Calculated properties

At the r2SCAN+rVV10 level, the band of the Si-H stretch of SiH bonded to three Si (one mode per cell) beside the reacting site before the step Si2H6(g) → SiH3* + SiH3* (at two bonded surface atoms (bare Si and bare Ge)) on Si(110) covered with hydrogen except at the reacting site (1.3 nm² per periodic cell) (remark: not checked against measurements) shows an IR intensity per cell from the dynamic dipole normal to the surface of 11 km/mol.
At the r2SCAN on r2SCAN+rVV10 geometries level, a C atom (bonded to 3 H and N; one of 6 alike) of intact adsorbed HfCp(NMe2)3 on bare (111)-oriented platinum surface (coverage 0.94 × 10¹⁴ cm⁻²) shows a ground-state QTAIM charge of C of 0.30 e, a Bader charge on core-ionised C, counting the hole's positive charge of -0.79 e and an adsorbate's uptake of Bader electrons in response to core ionisation (overstates the charge transfer) of 0.58.
At the HSE06 level, a Si vacancy near the interface of SiO2 on Si(111) (1.5 Å into the Si from interface 2, at a site bonded to 4 Si) (remark: one site in one model; one charge is only metastable; the defect moves or rebonds away from this site; includes a wider rearrangement of the stack; this method missed its lab check; includes rebonding) shows a vertical trap level ET − EV(Si) for charge +1 → 0 of 0.32 eV, a relaxation energy after the vertical transition from charge +1 to 0 of 0.40 eV and a mass-weighted structural difference between the equilibrium geometries in charge states +1 and 0 of 26.1 amu^½ Å.
According to LAK on r2SCAN geometries, an O atom (bonded to 1 In and 3 Zn; 2.59 Å from the defect) at an O vacancy holding one H (charge -1; as H on metal; the missing O was bonded to 1 Ga and 3 Zn; nearest metals Zn at 1.7 Å, Ga at 1.8 Å, Zn at 2.1 Å, Zn at 2.1 Å and Ga at 3.4 Å) in non-crystalline In–Ga–Zn oxide with [In]:[Ga]:[Zn] = 1:3:6 (remark: such values missed their lab check; a learned potential made the glass; it may ionize in a larger cell; metals trap two of the electrons, and in HSE06 such forms are almost never as stable as charge +1) has a ¹⁷O quadrupole coupling C_Q (eQV_zz/h) of 2.74 MHz.
At the RPBE level, Si• with Ge, O and Si back bonds near the interface of HfO2/SiO2 on Si0.5Ge0.5(001) coherently strained to Si (0.4 Å into the Si0.5Ge0.5 from interface 4, the lower (001) face of Si0.5Ge0.5 against SiO2, total charge 0, reaction: Si-H + H2O → Si-OH + H2) (remark: one path at one site in one model; the products have a lower arrangement; not checked against measurements) shows a final-state energy EFS measured from the neutral passivated site and gas-phase H2O at infinite separation of 0.25 eV.
According to r2SCAN on r2SCAN+rVV10 geometries, a substrate-free Hf0.5Zr0.5O2 film with a thickness of 4 cation layers, cut parallel to the (011) plane of the polar Pca21 crystal (c as the polar axis, Hf layers alternating with Zr layers, 37 Å² surface cell with 3 H2O added to each side and 1 H⁺ removed from the positive side and placed on the negative side) (remark: not checked against measurements; the bare film is only metastable) has a change in total energy per cell when the adsorbate-free film takes up H2O (negative if stabilizing) of -9.125 eV.
At the r2SCAN+rVV10//rev-vdW-DF2 level, the surface reaction Ti(CH3)Cl3_ads → Ti(CH3)Cl2_ads + Cl_ads on TiN(100), N/Ti termination (remark: the same calculation in rev-vdW-DF2 missed its lab check) shows a reaction barrier measured from the adsorbed reactant of 1.14 eV and an ETS relative to the gas-phase reactant of -2.78 eV.
At the HSE06 level, Lu on Hf's site next to Sn on Hf's site in monoclinic HfO2 (P21/c) (charge 0, spin 1/2, about C1 symmetry, nucleus: O with 3 Hf at 2.15 to 2.21 Å and 1 O at 2.24 Å, with the most spin) shows a ¹⁷O HFC principal value Aii (lowest in magnitude) of 34.1 MHz, an intermediate-magnitude principal value of the ¹⁷O hyperfine tensor of 34.7 MHz, a ¹⁷O principal hyperfine coupling constant (largest in magnitude) of -241 MHz and a core-polarization contribution to the ¹⁷O isotropic hyperfine coupling constant of 78.7 MHz.
According to HSE06 + one-dimensional multiphonon theory, interstitial H next to a substitutional Ge impurity (H_i–Ge_C) in cubic diamond (carbon) (total magnetization (μB): 1 for q = 0, 0 for q = -1, metastable minimum for q = 0) (remark: the pair isn't bound at some charges; other routes probably dominate; such values missed their lab check badly, and real capture can be far faster) has a direct multiphonon-emission cross section for conduction-band electron capture at room temperature, q = 0 of 3.7e-24 cm², a direct multiphonon-emission cross section for conduction-band electron capture at 150 K, q = 0 of 2.4e-24 cm², a direct multiphonon-emission cross section for conduction-band electron capture at 450 K, q = 0 of 1.2e-23 cm², an electron capture coefficient Cn at room temperature by direct multiphonon capture, initial charge state 0 of 6.2e-17 cm³/s and an Eσ for electron capture near 300 K, initial charge state q = 0 of 0.05 eV.
According to a mean-field microkinetic model on optB88-vdW//rev-vdW-DF2 (worse than guessing on published processes), thermal ALD growth of Rh on the Rh(111) surface by alternating pulses of (η5-C5H4Et)Rh(CO)2 and HCOOH (doses: 10 Pa for 2 s then 100 Pa for 10 s, with 5 s purges) (remark: this model missed its lab check; the model has no sink for the precursor's carbon, so any that stays limits growth; self-limited growth, with solid C favoured) has a net Rh growth per cycle at 400 °C of 7.5 atoms/nm².
At the r2SCAN level, cleavage along the (11-20) plane of titanium diboride (TiB2) (P6/mmm) (AlB2-type crystal, split between atomic layers separated by 1.51 Å, exposing titanium and boron on each side) (remark: not checked against measurements) shows a relaxed cleavage energy (sum over both faces, 1×1 cell) of 8.42 J/m^2, a rigid W_sep (both faces together, unrelaxed) of 8.52 J/m^2, a critical cleavage stress σc for rigid separation of 68.6 GPa, a displacement jump at peak traction of 0.55 Å and an unrelaxed work of separation per bond broken of 0.90 eV.
At the r2SCAN ΔSCF on r2SCAN+rVV10 geometries level, a C atom (in C6H5CoO; bonded to H, 2 C and Co; one of 3 alike) of the adsorbed product of the step CoCp(CO)2 → Co(C5H5)(CO)* + CO* on bare (110)-oriented copper surface (coverage 0.93 × 10¹⁴ cm⁻²) (remark: its lab check passed, but had no case like this; the product may have lower forms) shows a binding energy of the C 1s photoemission line (zero at the Fermi level, calibrated using one measured line) of 284.59 eV.
At the optB88-vdW//rev-vdW-DF2 level, the reaction MoO2F2* → MoOF2* + O* on Mo(110) precovered with 10.7 CO per nm² (1.12 nm² cell) (remark: the same calculation in rev-vdW-DF2 missed its lab check on clean surfaces' barriers; the layer rearranges into a higher form than its reference, and a lower one may exist) shows a reaction barrier measured from the adsorbed reactant of 1.08 eV.
According to RPBE on rescaled r2SCAN geometries, a freestanding nanowire (growth direction [2-1-10], diameter 0.64 nm) of rhenium (Re) (P6_3/mmc) (periodic cell containing 6 atoms) has a density of states at the Fermi level of 1.27 states/(eV atom).
At the transition-state theory with Eckart tunneling on r2SCAN-D4//ωB97X-D3(BJ) level, the gas-phase abstraction Al(CH3CH(CH3)O)(CH3)2 + NH2 → Al(CH3CH(CH3)O)(CH2)(CH3) + NH3 (remark: overstated, as the saddle lies below the reactants) shows a log10 k at 100 °C (high-pressure limit, k in cm³ molecule⁻¹ s⁻¹) of -9.3, a log10 k at 200 °C (high-pressure limit, k in cm³ molecule⁻¹ s⁻¹) of -9.6, a log10 k at 300 °C (high-pressure limit, k in cm³ molecule⁻¹ s⁻¹) of -10.2 and a log10 k at 400 °C (high-pressure limit, k in cm³ molecule⁻¹ s⁻¹) of -10.6.
According to r2SCAN, a threefold-coordinated C atom (Si_3≡C•) near the interface of SiO2 on polar 4H-SiC faces (0.8 Å into the 4H-SiC from interface 2, the C face, (000-1), of 4H-SiC against SiO2, total charge 0, reaction: C-H + H2O → C-OH + H2) (remark: one path at one site in one model; a lower spin state wasn't relaxed; not checked against measurements) has a barrier for the forward reaction of 5.94 eV and a reverse energy barrier of 3.62 eV.
According to HSE06 on r2SCAN geometries, an In atom (bonded to 6 O; 3.57 Å from the defect) at an O vacancy holding one H (charge -1; as H on metal; the missing O was bonded to 1 In, 1 Ga and 1 Zn; nearest metals In at 1.7 Å, Ga at 1.8 Å, Ga at 2.7 Å, Ga at 3.1 Å and In at 3.7 Å) in non-crystalline In–Ga–Zn oxide with [In]:[Ga]:[Zn] = 3:2:1 (remark: such values missed their lab check, which had only other elements; a learned potential made the glass; metals trap two of the electrons, and in HSE06 such forms are almost never as stable as charge +1; includes a lasting rearrangement of the glass) has a ¹¹⁵In NQCC (C_Q) of 310 MHz.
According to rev-vdW-DF2, the reaction IrCl(CO)3* → IrCl(CO)2* + CO* on Si-terminated IrSi(011) (axes b < a < c) precovered with 3.8 N(CH3)2 per nm² (slab cell with a surface area of 1.57 nm²) (remark: this method missed its lab check on clean surfaces' barriers; the saddle has no imaginary mode on a rigid slab; it binds differently on the clean surface) has a ΔEa,app (covered − clean), with gas-phase reference states of 0.61 eV.
At the r2SCAN+rVV10 level, the band of the torsion of OH bonded to Ga (one mode per cell) at the reacting site before the step O-H* + Si(OEt)4 → O-Si(OEt)3* + EtOH on amorphous InGaZnO4 surface model (OH coverage = 6.9 nm⁻²) (1.2 nm² per periodic cell) (remark: such values missed their lab check in r2SCAN+rVV10; one small patch, and a learned potential made the glass) shows an ω_harm of 521 cm-1 and a harmonic wavenumber ν̃ of the deuterated analogue (D instead of H) of 380 cm-1.
At the LAK on r2SCAN geometries level, an O atom (bonded to 4 In at 2.09 to 2.27 Å) in a-InZnO (In:Zn = 2:1) (defect-free, melt-quenched sample 8) (remark: such values missed their lab check; a learned potential made the glass) shows a ¹⁷O quadrupole coupling C_Q (eQV_zz/h) of -1.54 MHz.
According to r2SCAN, a vanadium-on-Mg substitution in magnesium monoxide (MgO) (spin-polarized, total moment 1 μB at charge state +2 and 2 μB at charge state +1) has a generalised configuration coordinate offset ΔQ between the +2 and +1 charge states of 1.13 amu^½ Å and a maximum atomic displacement between charge states +2 and +1 of 0.14 Å.
At the PBEsol on r2SCAN geometries level, a Ge-on-Mo substitution (Ge_Mo) in molybdenum monophosphide (MoP) (P-6m2) (rich limits from the elemental reference phases or the onset of spontaneous vacancy formation, neglecting secondary compound phases) (remark: not checked against measurements) shows a solution energy of Ge under Mo-rich conditions, relative to bulk Ge of 3.97 eV and a solution energy of Ge under P-rich conditions, relative to bulk Ge of 2.44 eV.
According to HSE06 on r2SCAN geometries, a Zn atom (bonded to 4 O; 2.81 Å from the defect) at an O vacancy holding one H (charge -1; as H on metal; the missing O was bonded to 3 Zn; nearest metals Zn at 1.7 Å, Zn at 1.7 Å, Zn at 2.8 Å, Zn at 3.1 Å and In at 3.1 Å) in a-InZnO (In:Zn = 1:2) (remark: such values missed their lab check; a learned potential made the glass; it may ionize in a larger cell; metals trap two of the electrons, and in HSE06 such forms are almost never as stable as charge +1; includes a lasting rearrangement of the glass) has a ⁶⁷Zn quadrupole coupling constant (C_Q) of 36.0 MHz.
At the HSE06 ΔSCF on r2SCAN+rVV10 geometries level, a C atom (in C8H12Pt; bonded to 3 H and Pt; C-Pt 2.00 Å) of reacted Pt(MeCp)Me3 (split into C9H15Pt (on N and Si) and H (on N)) on bare β-Si3N4(0001) (coverage 0.67 per nm²) (remark: its lab check passed, but had no case like this; the surface is metastable, as it has a lower form; other products may be lower) shows an EB(C 1s) (adsorbate-free surface E_vac = 0, calibrated to one experimental line) of 290.46 eV.